Calculated properties

PBEsol gives a N substitutional on O (NO) in a sheet of Tl2O (thallous oxide) (x_N = 25%) a calculated maximum bandgap in the neighbourhood of the Fermi energy of 0.214 eV.

PBE gives a (11-20)-oriented film of Sb (antimony) (approximately 9 Å thick, with As on the outermost Sb sites) a work function φ of 4.6 eV.

LDA gives Al2TeSe (R3m) a V/N of 27 Å³ per atom.

r2SCAN gives Ga5As3Sb2 (Cm) a lattice parameter a of 13.71 Å, a b of 4.144 Å and a c-axis lattice parameter of 10.15 Å.

PBE gives Hf2ZrVN4 (Cmmm) (remark: doubtful: it includes the strain energy of another functional's geometry) a heat of formation of -1.5 eV atom⁻¹.

MACE-MPA-0 (machine-learned potential) predicts that NiPtGeSi (Pmn21) has a lowest zone-centre optic mode frequency (negative when imaginary) of 62.95 cm-1.

PBEsol gives a (11-20) slab of wurtzite zinc(II) selenide (11.9 Å thick) a calculated direct gap E_g,dir of 1.896 eV. In experiments on bulk ZnSe (wurtzite, P63mc), the band gap is 2.8 eV (0 K, direct).

PW91 predicts that HgCd3SeS3 (Pm) has a m_h* (harmonic average over directions) of 0.174 m_e.

HSE06@PBE gives a (110) slab of HfSiO4 (hafnium orthosilicate) (F-43m) (11.7 Å thick) a calculated energy band gap of 2.6 eV. In the lab, bulk HfSiO4 (amorphous) shows a band gap of 6.0 eV.

PET-OMat-S (machine-learned potential) gives AlGaIn2P4 (Pmm2) a V/N of 23 Å³ per atom.

PBE predicts that Zn4Cd2S3Se3 (Cm) has a m_e* of 0.11 m_e.

PBE+D3 gives a (010) slab of Zn3Mg2Te5 (R3m) (8.7 Å thick) a calculated energy band gap of 2.3 eV.

PBEsol predicts that a (111) slab of CaF2-type cobalt disilicide (12.3 Å thick) has a mean distance to the closest neighbouring atom of 2.287 Å, a slab thickness between the outermost nuclei of 10.51 Å and a minimum interatomic distance of 2.274 Å.

r2SCAN gives the (101) surface of SrFe2As2 (I4/mmm) (7.5 Å film) (remark: doubtful) a work function φ of 3.5 eV.

LDA predicts that a (010) slab of Hf4CN (Cmmm) (15.2 Å thick) (remark: doubtful: it includes the strain energy of another functional's geometry) has a surface energy γ of 2.6 J/m2.

r2SCAN predicts that SnGeO4 (Pc) has a heat of formation of -1.6 eV atom⁻¹.

PBE predicts that a neutral O monovacancy (VO) (site 5 of 5) in NbAlBa3O7 (I4mm) (24-site supercell, all Δμ = 0 relative to the elemental phases) (remark: doubtful: it includes the strain energy of another functional's geometry) has a defect formation energy of 5.5 eV.

PBEsol predicts that a (11-20) slab of Cd2NF (R-3m) (3.5 Å thick) has a work function φ of 4.6 eV.

LDA gives a 2D sheet of Ge2SSe (P21/m) (4 ML) an energy of cleavage of 0.4 J/m2.

r2SCAN+D4 predicts that neutral Bi on the Te site (BiTe) (site 4 of 6) in Bi3SbTe6 (Cm) (cell size N_atoms = 30) has a calculated HOMO-LUMO gap of 0.000 eV.

MACE-MPA-0 (machine-learned potential) predicts that an Al substitutional on Sn (AlSn) in SnSiGe2 (R3m) (+3% (0001) biaxial strain ({111} of the parent cubic lattice), 1 out of 7 replaced) has a substitutional energy of 0.1 eV.

PBEsol predicts that a (010) slab of WSiGe (Pmmn) (4.0 Å thick) has a work function φ of 4.6 eV.

r2SCAN gives a neutral F monovacancy (VF) (3-fold site) in perovskite sodium magnesium fluoride (Pnma) (40-site supercell, all Δμ = 0 relative to the elemental phases) a defect formation energy of 7.2 eV.

PET-MAD-S 1.6 (machine-learned potential) predicts that Al3Mg5 (C2) has a heat of formation of 0.0 eV atom⁻¹.

PBEsol gives a (110) slab of fluorite-type CuAl2 (Fm-3m) (12.3 Å thick) (remark: doubtful) a density of states N(E) averaged over approximately E_F ± 0.2 eV of 0.348 states/eV per atom.

PBE gives Ti2GaAl (Pmmm) an isotropic aggregate V_S of 3.715 km/s and a Debye characteristic temperature from elastic data of 487.4 K.

PBE predicts that a (100) slab of ZnMgO2 (C2/m) (6.4 Å thick) has an IP of 5.2 eV.

WC gives a (110) slab of MgCaGe (F-43m) (14.4 Å thick) an IP of 3.2 eV.

PBEsol gives a (10-10) slab of TaCrC2 (R-3m) (3.6 Å thick) a magnetic moment per atom of 0.3 Bohr magnetons per atom.

revPBE gives a (100) slab of NiPdSi2 (Pmn21) (10.2 Å thick) a density of states N(E) averaged over approximately E_F ± 0.2 eV of 0.381 states/eV per atom.

PET-MAD-S 1.6 (machine-learned potential) predicts that a Pb substitutional on Sn (PbSn) (next to 6 Au) in Sn2CuAu (P-6m2) (1 out of 16) has a substitutional energy of 0.1 eV.

PBE gives a (100)-oriented film of AlMnY (thickness ≈ 10 Å, indices referred to the ordered cell, Ga substituted for the outermost Al) a density of states N(E) averaged over approximately E_F ± 0.2 eV of 1.002 states/eV per atom, a spin polarization near the Fermi level of -18.43 % and a maximum local spin moment of 2.873 μB.